Calculated properties

Task: estimate the r²SCAN+rVV10 result for Zn-Ti co-doped h-BN-like Al0.67Sc0.33N (2.08% Zn, 2.08% Ti of cation sites), constrained to be planar (stress-free, one quasi-random Al30Sc16TiZnN48 cell).
Answer: V/N_cation 21.92 Å³ and c/a lattice parameter ratio 1.250

Q: What does r²SCAN+rVV10 give for Si-doped layered hexagonal Zn0.67Mg0.33O with charge-compensating cation vacancies (Si on 2.08%, vacancies on 2.08% of cation sites), layers held flat (stress-free, one quasi-random Zn30Mg16SiO48 cell)?
A: The V/N_cation is 22.11 Å³ and the c/a lattice parameter ratio is 1.253.

Task: estimate the r²SCAN+rVV10 result for Y/V co-substituted Pca2₁ HfO2 (Y on 9.38% of cation sites, V on 9.38% of cation sites) (stress-free, one quasi-random Hf26Y3V3O64 cell, uniform polarization reversal with the polar and spacer layers swapping roles) (remark: another path to the same state is lower).
Answer: transition-state volume per cation 35.13 Å³ and calculated energy band gap (at the transition state) 2.46 eV

Q: What does r²SCAN+rVV10 give for zb-Al0.67Sc0.33N:Ca,Ti with Ca on 4.17% and Ti on 4.17% of cation sites (stress-free, one quasi-random Al28Sc16Ti2Ca2N48 cell)?
A: The V/N_cation is 23.92 Å³.

Q: What does r²SCAN+rVV10 give for rock salt-type Al0.75Sc0.25N:Ca,Hf (4.17% Ca, 4.17% Hf, relative to all cations) (stress-free, one quasi-random Al32Sc12Hf2Ca2N48 cell)?
A: The V/N_cation is 18.96 Å³.

Q: What does r²SCAN+rVV10 give for polar Pca2₁ Hf0.5Zr0.5O2 containing Ca on 6.25% of cation sites together with compensating O-site vacancies on 3.12% of O sites ((001) film at -2% biaxial strain, one quasi-random Hf15Zr15Ca2O62 cell, lowest unconstrained path found for polarization reversal in 32 formula units)?
A: The transition-state volume per cation is 32.93 Å³ and the calculated energy band gap (at the transition state) is 3.99 eV.

Task: estimate the r²SCAN+rVV10 result for Sc/Mo co-substituted Pca2₁ ZrO2 (Sc on 12.5% of cation sites, Mo on 6.25% of cation sites) (stress-free, one quasi-random Zr26Sc4Mo2O64 cell, uniform polarization reversal with oxygen crossing the cation planes, through Pbcm).
Answer: transition-state volume per cation 32.75 Å³ and calculated energy band gap (at the transition state) 1.57 eV

Task: estimate the r²SCAN+rVV10 result for titanium-doped Hf0.5Zr0.5O2 in the polar Pca2_1 phase, Ti on 12.5% of cation sites (clamped to the polar phase's (111) plane at 0% biaxial strain, in its own lowest orientation, one quasi-random Hf14Zr14Ti4O64 cell).
Answer: V/N_cation 32.92 Å³ and (σ_xx + σ_yy)/2 with z along the plane normal, tensile positive -0.2 GPa